Simulation summary

A surface Ni atom (bonded to 4 Si, and to Cl and Ta of the adsorbate; 0.4 Å above the adsorbate-free surface's top heavy atom) beside reacted TaCl5 (split into Cl3Ta (on Ni and Si) and 2 × Cl (on Si)) on bare Pnma-NiSi(010) (shortest cell edge along b) (0.89 nm⁻² coverage) was studied in r2SCAN on r2SCAN+rVV10 geometries (remark: the thin slab distorts; the surface is metastable, as it has a lower form; other products may be lower), where its ground-state partial charge on Ni from Bader analysis equals -0.33 e and its Bader charge of Ni with the core hole (hole charge included) equals 0.04 e.

A surface Ni atom (bonded to 5 Al and 4 Ni, and to Cl of the adsorbate; 0.2 Å below the adsorbate-free surface's top heavy atom; one of 2 alike) beside reacted ClF3 (split into Cl (on Al and Ni) and 3 × F (on Al)) on bare NiAl(110) (coverage 1.08 per nm²) was studied in r2SCAN on r2SCAN+rVV10 geometries (remark: other products may be lower), where its ground-state partial charge on Ni from Bader analysis equals -1.19 e, its Bader charge of Ni with the core hole (hole charge included) equals -0.53 e and its spread of the Ni 2p3/2 initial-state shifts across like atoms (highest minus lowest) equals 0.09 eV.